According to r²SCAN+rVV10//rev-vdW-DF2, the reaction Al(N(CH3)2)2* + Ta(CH3)3Cl2* → Al(N(CH3)2)2Cl* + Ta(CH3)3Cl* on Al-terminated Al3Ta(110) (remark: the same calculation in rev-vdW-DF2 missed its lab check; an adsorbed state has a lower form, perhaps behind a barrier; the program warned about an electronic state; a lower minimum lies just before the saddle; the top lies below the separated reactants or products) has an E_act vs. separately adsorbed reactants of -0.68 eV.
According to r²SCAN on HSE06 geometries, W on Si's site in 4H-SiC (P63mc) (4H polytype, charge +1, spin 1/2, on the quasi-cubic site of Si, about Cs symmetry, nucleus: Si with 4 C at 1.87 to 1.91 Å, 3.06 Å from the atom with the most spin, mean of 2 alike) (remark: the isotropic part lacks core polarization) has a Fermi-contact hyperfine coupling a for silicon-29 of -18.6 MHz and a ²⁹Si anisotropic HFCC A_aniso (A∥ = A_iso + 2A_aniso) of -0.84 MHz.
According to r2SCAN meta-GGA, a Zn atom (bonded to 4 O and 1 H; to 5 O without the defect; 1.70 Å from the defect) at interstitial H (charge -1; as H on metal; nearest metals Ga at 1.7 Å, Zn at 1.7 Å, Zn at 2.8 Å, Ga at 3.1 Å and Zn at 3.2 Å) in non-crystalline InGaZnO4 (remark: such values missed their lab check; a learned potential made the glass; usually not the lowest form at this charge) has a C_Q(⁶⁷Zn) of -20.4 MHz and a η (EFG) of 0.36.
At the rev-vdW-DF2 level, the reaction cyclo[CH2CH2CH2CH2CH2]* → cyclo[CH2CH2CH2CH2CH]* + H* on Si-terminated tetragonal MoSi2(112) (remark: this method missed its lab check) shows a forward activation barrier from the adsorbed reactant of 1.26 eV and an ETS relative to the gas-phase reactant of 0.82 eV.
According to ωB97M-V/SMD//B3LYP-D4 with no outer waters, the aqueous conversion of [YF(H2O)7]²⁺ (dodecahedral, singlet) to [YF(H2O)6]²⁺ (pentagonal bipyramidal, singlet) (balanced by liquid water) (remark: not checked against measurements) has a change in standard Gibbs free energy at 25 °C of 14.8 kJ/mol.
At the optB88-vdW//rev-vdW-DF2 level, the reaction CH3OH* → CH2OH* + H* on Rh(111) precovered with 9.9 CO per nm² (1.01 nm² cell) (remark: the same calculation in rev-vdW-DF2 missed its lab check on clean surfaces' barriers; the barrier may be too high, as the path starts above the reactants' lowest state) shows a forward activation barrier from the adsorbed reactant of 0.98 eV, an Ea,rev (from separately adsorbed products) of 0.39 eV and a ΔΔE_TS (covered − clean, each vs. gas phase) of 0.11 eV.
According to r2SCAN meta-GGA, a Ga atom (neighbours O at 1.82, 1.86 and 1.95 Å; H at 1.58 Å; nearest metal Ga at 2.91 Å; 1.58 Å from the defect) at an O vacancy holding one H (charge 0; as H on metal; the missing O was bonded to 2 Ga; nearest metals Ga at 1.6 Å, Ga at 1.9 Å, Ga at 2.6 Å, In at 3.2 Å and Ga at 3.5 Å) in amorphous In-Ga-O with In:Ga = 1:2 (remark: not checked against measurements; a learned potential made the glass; it may ionize in a larger cell; this method's Ga and In couplings were 30 to 70% too small in two measured radicals; the isotropic part lacks core polarization; this form is never the stable one in HSE06) has an isotropic hyperfine parameter for ⁶⁹Ga of -165 MHz, a smallest-magnitude ⁶⁹Ga A-tensor principal value of -140 MHz, a principal ⁶⁹Ga HFCC (middle in magnitude) of -176 MHz and a largest-magnitude ⁶⁹Ga A-tensor principal component of -180 MHz.
At the LC-ωPBE-D3(BJ)/SMD//B3LYP-D4 level, the aqueous cleavage of the Si-O bond of Si(OH)2-O in the ring Si(OH)2O(Si(OH)2O)3 (a cluster model of SiO2) by water (helped by H3PO4) (3 further explicit waters, etchant at 1 mol/L, associative path) (remark: this method missed its lab check) shows a ΔG of the reactant complex vs. separated reactants (25 °C) of -18.4 kJ/mol, a G_rel of the 1st TS (forming Si–O bond, 25 °C, zero at separated reactants) of 56.2 kJ/mol, a free energy of the adduct intermediate relative to the isolated reactants at 25 °C of 23.1 kJ/mol, a free energy of the second transition state (Si–O bond breaking and 3 hydrogen transfers) with respect to the isolated reactants at 25 °C of 56.0 kJ/mol and a ΔG(separated reactants → product complex) at 25 °C of 20.4 kJ/mol.